Computed values

Formula; Symmetry; System; Functional; Remark; Result
Mo-Au compound MoAu5; P2/m; -; EAM (force field); -; bulk elastic modulus 157 GPa
potassium nickel cobalt hydride K2NiCoH6; P-3m1; -; DFT-PBEsol; -; "elastic stiffness c13 3.49 GPa; elastic stiffness c33 202.8 GPa; elastic stiffness c44 7.34 GPa; maximum spin magnetic moment on a single atom 0.153 Bohr magnetons; Poisson's ratio from the Hill-averaged bulk and shear moduli 0.272; polycrystalline longitudinal sound velocity 4.539 km/s"
Ta-Rh-Al compound TaRh2Al; P4/mmm; uniaxial strain ∥ [110]: -1%; DFT-HSE06; -; calculated band gap E_g 0.00 eV
B2 MnPd; Pm-3m; -2.4% biaxial strain in the (001) plane; DFT-PBEsol; not the ground state; "crystallographic density D_x 9.221 g/cm^3; average nearest-neighbor distance 2.666 Å; minimum first-shell coordination distance d_min of Mn 2.666 Å; longest Mn bond length in the first coordination shell 2.666 Å; ε_zz (z normal to the (001) plane) 5.526 %"